When NiAu3 (P63/mmc) is calculated with HSEsol (remark: doubtful: it includes the strain energy of another functional's geometry), the energy relative to the P4/mmm structure is 50.99 meV/atom.